With harmonic transition-state theory on r2SCAN+rVV10//rev-vdW-DF2, we obtain for the decomposition of AlH(CH3)2* to Al(CH3)2* + H* over aluminum-terminated Al3Ti(110) with preadsorbed chlorine (10.0 atoms/nm²) (slab area 1.4 × 10⁻¹⁴ cm² per cell) (remark: the same calculation in rev-vdW-DF2 missed its lab check on clean surfaces' barriers; the surface itself rearranges; the layer rearranges into a lower form than its reference; an adsorbed state may be short-lived; the layer has a lower arrangement that the search missed; the barrier may be far too high, as the path may not begin at the reactant's lowest pose; the saddle has no imaginary mode on a rigid slab; may include a further rebuilding of the surface) a log10 of the backward rate constant in s⁻¹ (300 °C, per site at unit coverages) of 1.5.
Calculations on the reaction CH3CH2OH* → CH3CHOH* + H* on Rh(111) precovered with 1.9 (Cp) per nm² (1.57 nm² cell) with harmonic transition-state theory on RPBE//rev-vdW-DF2 yield a log10 of the backward rate constant in s⁻¹ (300 °C, per site at unit coverages) of 8.7.
Calculations on dissociation of adsorbed SiH2I2 into SiHI2* and H* on Si-terminated NbSi2(10-12) with harmonic transition-state theory on r2SCAN+rVV10//rev-vdW-DF2 (remark: the same calculation in rev-vdW-DF2 missed its lab check on barriers; the barrier may be far too high, as the top wasn't joined to the reactant; it probably has a faster way to split; no saddle, as the path falls straight to the products; further bonds break past the saddle) yield a log10 of the backward rate constant in s⁻¹ (300 °C, per site at unit coverages) of 7.7.
Calculations on the dissociation of SiCl2I2* into SiClI2* and Cl* on the Si-terminated HfSi(210) surface (lattice parameters b < c < a) with harmonic transition-state theory on optB88-vdW//rev-vdW-DF2 (remark: the same calculation in rev-vdW-DF2 missed its lab check on barriers; it probably has a faster way to split) yield a log10 of the backward rate constant in s⁻¹ (300 °C, per site at unit coverages) of 0.8 and a log10 of the reaction probability per collision from the gas (300 °C) of 0.0.
Calculations on the surface reaction Si3H8* → SiH3SiH2SiH2* + H* on silicon-terminated tetragonal WSi2(112) precovered with 4.8 CH3/nm² (slab area 1.24 × 10⁻¹⁴ cm² per cell) with harmonic transition-state theory on RPBE//rev-vdW-DF2 yield a log10 of the backward rate constant in s⁻¹ (300 °C, per site at unit coverages) of 8.6 and a log10 of the reaction probability per collision from the gas (300 °C, if the layer doesn't block it) of -20.1.
With harmonic transition-state theory on RPBE//rev-vdW-DF2, we obtain for SiH4* dissociation to SiH3* + H* on O/Ru(10-15) with 8.9 O atoms/nm² (slab area 1.35 × 10⁻¹⁴ cm² per cell) (remark: the layer rearranges into a higher form than its reference, and a lower one may exist; the search may have missed a lower arrangement of the layer; the saddle is mainly another motion than the bond's breaking) a log10 of the backward rate constant in s⁻¹ (300 °C, per site at unit coverages) of 7.0 and a log10 of the reaction probability per collision from the gas (300 °C, if the layer doesn't block it) of -1.2.
With harmonic transition-state theory on r2SCAN+rVV10//rev-vdW-DF2, we obtain for the reaction H2O* + O* → 2 OH* on Si-terminated Mo3Si(110) precovered with 11.8 O per nm² (slab area 1.35 × 10⁻¹⁴ cm² per cell) (remark: the same calculation in rev-vdW-DF2 missed its lab check on clean surfaces' barriers; the surface itself rearranges; the layer has a lower arrangement that the search missed; the layer rearranges into a higher form than its reference, and a lower one may exist) a log10 of the backward rate constant in s⁻¹ (300 °C, per site at unit coverages) of 3.9.
With harmonic transition-state theory on r2SCAN+rVV10//rev-vdW-DF2, we obtain for the reaction SiH2Cl2* → SiH2Cl* + Cl* on Si-terminated TaSi2(10-12) precovered with 9.2 Cl per nm² (slab area 1.53 × 10⁻¹⁴ cm² per cell) (remark: the same calculation in rev-vdW-DF2 missed its lab check on clean surfaces' barriers; the surface itself rearranges; the layer rearranges into a higher form than its reference, and a lower one may exist; an adsorbed state may be short-lived; the layer has a lower arrangement that the search missed; counts from the reactant's rearranged layer; the top may be too high, as its layer is in a higher form than the reactant's; may include a further rebuilding of the surface; the layer is metastable; only an estimate, as no saddle converged) a log10 of the backward rate constant in s⁻¹ (300 °C, per site at unit coverages) of -0.8.
Calculations on Ir(cyclo[CCHCHCHCH])(cod)* → Ir(cod)* + cyclo[CCHCHCHCH]* on Ir(100) (cod: 1,5-cyclooctadiene) with harmonic transition-state theory on RPBE//rev-vdW-DF2 (remark: only an estimate, as no saddle converged) yield a log10 of the backward rate constant in s⁻¹ (300 °C, per site at unit coverages) of 9.9.
With harmonic transition-state theory on optB88-vdW//rev-vdW-DF2, we obtain for dissociation of adsorbed AlFI2 into AlI2* and F* on Al-terminated NiAl(100) (remark: the same calculation in rev-vdW-DF2 missed its lab check on barriers; an adsorbate has partly split) a log10 of the backward rate constant in s⁻¹ (300 °C, per site at unit coverages) of 7.6.
With harmonic transition-state theory on rev-vdW-DF2, we obtain for the reaction RuCl2* → RuCl* + Cl* on Ru/Si-terminated CsCl-type RuSi(110) precovered with 14.4 Si per nm² (0.97 nm² cell) (remark: this method missed its lab check on clean surfaces' barriers; an adsorbed state may be short-lived; the surface itself rearranges; the saddle has no imaginary mode on a rigid slab; a lower path, on which other bonds change too, may exist) a log10 of the backward rate constant in s⁻¹ (300 °C, per site at unit coverages) of 3.1.
With harmonic transition-state theory on optB88-vdW//rev-vdW-DF2, we obtain for CH2CH(ads) → CH2C(ads) + H(ads) on Ti5Si3(0001) with mixed Si/Ti termination (remark: the same calculation in rev-vdW-DF2 missed its lab check on barriers; the program warned about an electronic state; an adsorbed atom has sunk below the surface) a log10 of the backward rate constant in s⁻¹ (300 °C, per site at unit coverages) of -1.5.
Calculations on SiI3CH3* → SiI2CH3* + I* on the Si/Ti-terminated C54-TiSi2(131) surface (lattice parameters a < b < c) with harmonic transition-state theory on r2SCAN+rVV10//rev-vdW-DF2 (remark: the same calculation in rev-vdW-DF2 missed its lab check on barriers; it probably has a faster way to split; further bonds break past the saddle) yield a log10 of the backward rate constant in s⁻¹ (300 °C, per site at unit coverages) of 1.4 and a log10 of the reaction probability per collision from the gas (300 °C) of 0.0.
Calculations on the reaction SiH4* + Cl* → SiH3* + HCl* on Si-terminated NiSi2(111) precovered with 9.5 Cl per nm² (slab area 1.15 × 10⁻¹⁴ cm² per cell) with harmonic transition-state theory on RPBE//rev-vdW-DF2 (remark: the surface itself rearranges; the layer rearranges into a higher form than its reference, and a lower one may exist; the barrier may be too high, as the path starts above the reactants' lowest state) yield a log10 of the backward rate constant in s⁻¹ (300 °C, per site at unit coverages) of -14.3.
With harmonic transition-state theory on rev-vdW-DF2, we obtain for AlH(CH3)2* dissociation to Al(CH3)2* and H* on the Al/Co-terminated CoAl(110) surface at a preadsorbed CH3 coverage of 6.6 nm⁻² (slab area 0.91 × 10⁻¹⁴ cm² per cell) (remark: this method missed its lab check on clean surfaces' barriers; the layer rearranges into a higher form than its reference, and a lower one may exist; an adsorbed state may be short-lived) a log10 of the backward rate constant in s⁻¹ (300 °C, per site at unit coverages) of 11.6.
Calculations on the reaction Mo((CH3)3CN)2(N(CH3)2)2* → Mo((CH3)3CN)2(CH3NCH2)(N(CH3)2)* + H* on Mo(110) precovered with 14.3 Si per nm² (1.75 nm² cell) with harmonic transition-state theory on rev-vdW-DF2 (remark: this method missed its lab check on clean surfaces' barriers; the surface itself rearranges; an adsorbed state may be short-lived) yield a log10 of the backward rate constant in s⁻¹ (300 °C, per site at unit coverages) of -2.3.